* iPrOH adsorbed on Ge(100)-(2×1), with one H on each dimer atom, non-dissociative adsorption, θ = 0.78 nm⁻²: r2SCAN+rVV10 shortest adsorbate-surface O(ads)···Ge(surf) contact (non-bonded) 3.34 Å